- (012)-oriented Cu₂BiSbSe₂S₂ surface (Pmn2₁, No. 31): r2SCAN+D4 surface energy 0.46 J/m2